DFT results

When Co<sub>2</sub>Ir<sub>2</sub>NiCu<sub>3</sub> (P1) (biaxial ε<sub>∥</sub> = +1.6%, (001) plane) is calculated with AM05, the N(E) within ~0.4 eV of E<sub>F</sub> is 1.168 states/eV per atom, the spin polarization near E<sub>F</sub> is -38.18 % and the maximum local spin moment is 1.809 μB.